DFT results

| Crystal | Case | Method | Remark | Bond dissociation energy at 0 K [eV] |
|---|---|---|---|---|
| the gas-phase dissociation AlF3(OMe2) → AlF3 + Me2O | - | PBE0-D3(BJ)//ωB97X-D3(BJ) | not checked against measurements | 1.47 |
| removal of one hydrogen atom from an isolated PbH3 molecule to leave PbH2 | - | CCSD(T)//ωB97X-D3(BJ) | not checked against measurements | 1.30 |
| B + OH dissociation channel of the isolated B(OH) molecule | - | PBE0-D3(BJ)//ωB97X-D3(BJ) | not checked against measurements | 6.67 |
| reaction As(OH)3(g) → As(OH)2(g) + OH(g) | - | CCSD(T)//ωB97X-D3(BJ) | not checked against measurements | 3.97 |
| reaction TiCl(NH3)(g) → TiCl(g) + NH3(g) | - | CCSD(T)//ωB97X-D3(BJ) | not checked against measurements; a ground state's spin is unsure | 1.08 |
| the gas-phase dissociation Ru(PH3) → Ru + PH3 | - | PBE0-D3(BJ)//ωB97X-D3(BJ) | not checked against measurements; a species has a lower, rearranged form; an atom's spin-orbit lowering may be too small | 1.08 |
| gas-phase dissociation P(vinyl)3 → P(vinyl)2 + C2H3 | - | CCSD(T)//ωB97X-D3(BJ) | not checked against measurements | 3.17 |
| gas-phase dissociation MoCp2Me2 → MoCp2Me + CH3 | - | B2GP-PLYP-D3(BJ)//ωB97X-D3(BJ) | not checked against measurements | 2.01 |
| removal of one oxygen atom from an isolated CrOCl4 molecule to leave CrCl4 | - | r²SCAN-D4//ωB97X-D3(BJ) | not checked against measurements | 2.49 |
| removal of one chlorine atom from an isolated IrCl(OH) molecule to leave Ir(OH) | - | ωB97M-V//ωB97X-D3(BJ) | not checked against measurements | 4.02 |
| gas-phase dissociation IrCp(CO)(PF3) → IrCp(PF3) + CO | - | PBE0-D3(BJ)//ωB97X-D3(BJ) | not checked against measurements; a ground state's spin is unsure | 3.21 |
| removal of one hydrogen atom from an isolated HNCO molecule to leave NCO | parent molecule: isocyanic acid | ωB97M-V//ωB97X-D3(BJ) | not checked against measurements | 4.70 |